Calculated properties

Calculations on atomic neon (one atom) on a free-standing pristine two-layer sheet of hexagonal SiO₂ (in its well within the opening) with HSE06-D3(BJ) on r²SCAN+rVV10 geometries yield a calculated gap between the filled and empty levels at Γ (in a periodic sheet of 84 atoms) of 7.39 eV. With HSE06-D3(BJ) on r²SCAN+rVV10 geometries, we obtain for one Ne atom on free-standing monolayer h-BN with a four-atom hole (one N and its three neighbours) whose 6 rim atoms each carry one H (in its physisorption well) a calculated gap between the filled and empty levels at Γ (in a periodic sheet of 74 atoms) of 5.53 eV. With HSE06-D3(BJ) on r²SCAN+rVV10 geometries, we obtain for one CO2 molecule on free-standing monolayer h-BN with a ten-atom hole (two fused rings) whose 8 rim atoms each carry one H (the relaxed defect's two sides differ, and one is called the upper, in its physisorption well on the upper side) a calculated gap between the filled and empty levels at Γ (in a periodic sheet of 94 atoms) of 5.58 eV.